wurtzite AlN, complex of carbon on the nitrogen site and gallium on the aluminum site, charge +1, spin 1, about C1 symmetry, nucleus: N with 3 Al at 1.89 to 1.90 Å and 1 Ga at 1.94 Å, 3.11 Å from the atom with the most spin by r2SCAN on HSE06 geometries (remark: in a test radical the isotropic part was over 25% off the all-electron value) -> isotropic ¹⁴N hyperfine coupling a 2.99 MHz, axial ¹⁴N hyperfine coupling b (A∥ = a + 2b) 2.34 MHz
hexagonal BN, complex of antisite nitrogen on the boron sublattice and a hydrogen interstitial defect, at the measured lattice, charge -2, spin 1/2, about C1 symmetry, nucleus: N with 1 N at 1.35 Å and 2 B at 1.50 to 1.56 Å, part of the defect and with the most spin by HSE06 -> isotropic ¹⁴N hyperfine coupling a 25.6 MHz, axial ¹⁴N hyperfine coupling b (A∥ = a + 2b) 28.8 MHz, quadrupole coupling eQVzz/h of ¹⁴N 3.70 MHz, field-gradient asymmetry η 0.73, net spin on the atom (in its Voronoi cell) 0.516 electrons, net s spin on the atom (in its PAW sphere) 0.015 electrons
beta-Si3N4 (P63/m), Al on Si's site next to Mg on Si's site, charge 0, spin 1/2, about C1 symmetry, nucleus: N with 2 Si at 1.65 to 1.66 Å and 1 Mg at 1.91 Å, 3.11 Å from the atom with the most spin by PBEsol on HSE06 geometries -> isotropic ¹⁴N hyperfine coupling a 1.71 MHz, axial ¹⁴N hyperfine coupling b (A∥ = a + 2b) 3.54 MHz, quadrupole coupling eQVzz/h of ¹⁴N 1.08 MHz, net spin on the atom (in its Voronoi cell) 0.073 electrons
α-GaN, molybdenum on the gallium site, charge +1, spin 1, about C3v symmetry, nucleus: N with 1 Mo at 1.97 Å and 3 Ga at 1.98 to 1.99 Å, 1.97 Å from the atom with the most spin, mean of 3 alike by DD-PBE0 on HSE06 geometries -> isotropic ¹⁴N hyperfine coupling a -2.54 MHz, axial ¹⁴N hyperfine coupling b (A∥ = a + 2b) -0.82 MHz, quadrupole coupling eQVzz/h of ¹⁴N -0.49 MHz, net spin on the atom (in its Voronoi cell) 0.057 electrons
monoclinic Ga2O3, complex of nitrogen on the oxygen site and zinc on the gallium site, charge +3, spin 1/2, on the Ga site with 4 O at a mean 1.84 Å and the O site with 3 Ga at a mean 1.91 Å, about Cs symmetry, nucleus: N with 2 O at 1.36 Å, part of the defect and with the most spin by PBEsol on HSE06 geometries -> isotropic ¹⁴N hyperfine coupling a 23.8 MHz, axial ¹⁴N hyperfine coupling b (A∥ = a + 2b) 35.1 MHz, quadrupole coupling eQVzz/h of ¹⁴N 4.54 MHz, net spin on the atom (in its Voronoi cell) 0.584 electrons